Simulation summary

We ran r2SCAN shifted to the HSE06 gap on KYP2S6 (P-1) and found that its direct optical absorption onset E_onset at 1 μm⁻¹ is 3.78 eV, its calculated energy difference ΔE (absorption onset minus band gap) is 0.25 eV, its direct optical absorption onset E_onset at 10 μm⁻¹ is 4.19 eV, its absorption coefficient at 589 nm from direct transitions is 0.00 per μm and its ideal solar conversion efficiency of a 0.5 micron thick PV cell without phonon-assisted absorption is 0.4 %.
When Ag2CuP2O7 (C2/c) is calculated with r2SCAN shifted to the HSE06 gap, the direct optical absorption onset E_onset at 1 μm⁻¹ is 3.33 eV, the calculated energy difference ΔE (absorption onset minus band gap) is 0.04 eV, the direct optical absorption onset E_onset at 10 μm⁻¹ is 3.38 eV, the absorption coefficient at 589 nm from direct transitions is 0.00 per μm and the ideal solar conversion efficiency of a 0.5 micron thick PV cell without phonon-assisted absorption is 2.1 %.
When Ba2CuScO4 (P4/mmm) is calculated with r2SCAN shifted to the HSE06 gap, the direct optical absorption onset E_onset at 1 μm⁻¹ is 3.58 eV, the calculated energy difference ΔE (absorption onset minus band gap) is 0.13 eV, the direct optical absorption onset E_onset at 10 μm⁻¹ is 4.59 eV, the absorption coefficient at 589 nm from direct transitions is 0.00 per μm and the ideal solar conversion efficiency of a 0.5 micron thick PV cell without phonon-assisted absorption is 0.9 %.
We ran r2SCAN+U shifted to the HSE06 gap on Mn2OF2 (P1) and found that its direct optical absorption onset E_onset at 1 μm⁻¹ is 3.55 eV, its calculated energy difference ΔE (absorption onset minus band gap) is 0.83 eV, its direct optical absorption onset E_onset at 10 μm⁻¹ is 5.46 eV, its absorption coefficient at 589 nm from direct transitions is 0.00 per μm and its ideal solar conversion efficiency of a 0.5 micron thick PV cell without phonon-assisted absorption is 1.6 %.
We ran r2SCAN+rVV10 shifted to the HSE06 gap on ZrBr2Cl2 (P2/c) and found that its direct optical absorption onset E_onset at 1 μm⁻¹ is 4.09 eV, its calculated energy difference ΔE (absorption onset minus band gap) is 0.05 eV, its direct optical absorption onset E_onset at 10 μm⁻¹ is 4.20 eV, its absorption coefficient at 589 nm from direct transitions is 0.00 per μm and its ideal solar conversion efficiency of a 0.5 micron thick PV cell without phonon-assisted absorption is 0.0 %.
We ran r2SCAN shifted to the HSE06 gap on K2Sn2Ge2O7 (P-3m1) and found that its direct optical absorption onset E_onset at 1 μm⁻¹ is 4.06 eV, its calculated energy difference ΔE (absorption onset minus band gap) is 0.75 eV, its direct optical absorption onset E_onset at 10 μm⁻¹ is 4.13 eV, its absorption coefficient at 589 nm from direct transitions is 0.00 per μm and its ideal solar conversion efficiency of a 0.5 micron thick PV cell without phonon-assisted absorption is 0.0 %.
We ran r2SCAN+rVV10 shifted to the HSE06 gap on Pt(NH3)2(OH)Cl·H2O (P21/c) and found that its direct optical absorption onset E_onset at 1 μm⁻¹ is 5.19 eV, its calculated energy difference ΔE (absorption onset minus band gap) is 0.55 eV, its direct optical absorption onset E_onset at 10 μm⁻¹ is 6.78 eV, its absorption coefficient at 589 nm from direct transitions is 0.00 per μm and its ideal solar conversion efficiency of a 0.5 micron thick PV cell without phonon-assisted absorption is 0.0 %.
When BaSiTeO6 (P312) is calculated with r2SCAN shifted to the HSE06 gap, the direct optical absorption onset E_onset at 1 μm⁻¹ is 5.69 eV, the calculated energy difference ΔE (absorption onset minus band gap) is 0.40 eV, the direct optical absorption onset E_onset at 10 μm⁻¹ is 6.04 eV, the absorption coefficient at 589 nm from direct transitions is 0.00 per μm and the ideal solar conversion efficiency of a 0.5 micron thick PV cell without phonon-assisted absorption is 0.0 %.